Simulation summary

r2SCAN meta-GGA predicts that Cd₄CeSr₄LiAs₇ [P6₃/mmc, #194] has a density of 5.50 g/cm³, an energy above competing phases of 19 meV/atom and a cohesive energy of 3.22 eV/atom.
r2SCAN meta-GGA gives Ga₂Si₂O₇ [C2/c, #15] a net magnetic moment of 0.00 μB per atom.